First-principles data

tetragonal ordered SrMgSi0.5Ge0.5 in P4mm (-0.75% uniaxial strain along [110]) was studied in GGA-PBEsol, where its lowest optical phonon at the zone centre (negative if imaginary) equals 95.27 cm⁻¹. Within r2SCAN+D3(BJ), MgTiF6 in Fm-3m is found to have a lowest optical phonon at the zone centre (negative if imaginary) of -43.37 cm⁻¹, a mean electronic relative permittivity of 2.141, a long-wavelength refractive index (mean over directions) of 1.463 and a birefringence (extraordinary less ordinary index) of 0.000. orthorhombic AgTaWMo in Pmmm was studied in HSE, where its lowest optical phonon at the zone centre (negative if imaginary) equals 57.43 cm⁻¹. Pd6Te3Se in R3 was studied in r²SCAN, where its lowest optical phonon at the zone centre (negative if imaginary) equals 74.32 cm⁻¹. tetragonal Ag2TeI4 in I4/m (-0.8% biaxial strain in the (100) plane) was studied in HSE, where its lowest optical phonon at the zone centre (negative if imaginary) equals 31.41 cm⁻¹. Within r²SCAN, orthorhombic KAlSeTe in I2_12_12_1 (+3.6% uniaxial strain along [010], other dimensions held) is found to have a lowest optical phonon at the zone centre (negative if imaginary) of 41.54 cm⁻¹, a mean electronic relative permittivity of 4.605 and a long-wavelength refractive index (mean over directions) of 2.146. Within GGA-PBEsol, monoclinic SrSi4O9 in C2 is found to have a lowest optical phonon at the zone centre (negative if imaginary) of 67.16 cm⁻¹, a mean electronic relative permittivity of 3.060 and a long-wavelength refractive index (mean over directions) of 1.749. Within GGA-PBEsol, tetragonal Li2LaAlO4 in I-42m (+2.4% biaxial strain in the (110) plane, other dimensions held) is found to have a lowest optical phonon at the zone centre (negative if imaginary) of 146.7 cm⁻¹, a mean electronic relative permittivity of 3.831 and a long-wavelength refractive index (mean over directions) of 1.957. Within PET-MAD-S 1.6 (machine-learned potential), InGa2AlN2Sb2 in Pm is found to have a lowest optical phonon at the zone centre (negative if imaginary) of 42.12 cm⁻¹. Within GGA-PBEsol, MgCu2S2 in P-3m1 is found to have a lowest optical phonon at the zone centre (negative if imaginary) of 117.2 cm⁻¹. cubic TaMoW2 in Fm-3m was studied in HSE, where its lowest optical phonon at the zone centre (negative if imaginary) equals 175.0 cm⁻¹. SrLaAg2Ge2 in P-3m1 was studied in SevenNet-0 (machine-learned potential), where its lowest optical phonon at the zone centre (negative if imaginary) equals 42.20 cm⁻¹. hexagonal Al4SiC4 in P6_3mc (-0.75% biaxial strain in the (0001) plane) was studied in HSE, where its lowest optical phonon at the zone centre (negative if imaginary) equals 84.48 cm⁻¹. Within HSE, trigonal La3Sb2Te in P-3m1 is found to have a lowest optical phonon at the zone centre (negative if imaginary) of 68.26 cm⁻¹. trigonal NaInSe2 in P-3m1 was studied in GGA-PBEsol, where its lowest optical phonon at the zone centre (negative if imaginary) equals 99.88 cm⁻¹. tetragonal Sc3TiRh2 in P4mm was studied in r²SCAN, where its lowest optical phonon at the zone centre (negative if imaginary) equals 73.37 cm⁻¹. tetragonal CaPtSiGe2 in I4mm (-1.2% biaxial strain in the (110) plane) was studied in HISS, where its lowest optical phonon at the zone centre (negative if imaginary) equals 109.0 cm⁻¹. Within HSE, orthorhombic BaMgIn2Ge in Imm2 is found to have a lowest optical phonon at the zone centre (negative if imaginary) of 10.06 cm⁻¹. Within HSE, tetragonal SrMo2Si2C in P4/mmm (+2.4% shear strain between [100] and [001]) is found to have a lowest optical phonon at the zone centre (negative if imaginary) of 139.8 cm⁻¹. orthorhombic LaTaN2O in Pmc2_1 was studied in PET-OMat-S (machine-learned potential), where its lowest optical phonon at the zone centre (negative if imaginary) equals 76.53 cm⁻¹, its mean lattice thermal conductivity at 300 K equals 4.705 W/(m K) and its mean lattice thermal conductivity at 300 K with a single isotope of each element equals 4.707 W/(m K). HfAgGa in P-6m2 was studied in r²SCAN, where its lowest optical phonon at the zone centre (negative if imaginary) equals 85.24 cm⁻¹. Within GGA-PBEsol, orthorhombic Lu2Pd2Ge in Immm is found to have a lowest optical phonon at the zone centre (negative if imaginary) of 70.62 cm⁻¹. In4Al3As2Sb5 in R3m (+1% uniaxial strain along [0001]) was studied in GGA-PBEsol, where its lowest optical phonon at the zone centre (negative if imaginary) equals 22.73 cm⁻¹. tetragonal sodium metagallate (NaGaO2) in I-42d was studied in r2SCAN+D3(BJ), where its lowest optical phonon at the zone centre (negative if imaginary) equals 146.6 cm⁻¹, its mean electronic relative permittivity equals 2.957, its long-wavelength refractive index (mean over directions) equals 1.720 and its birefringence (extraordinary less ordinary index) equals 0.015.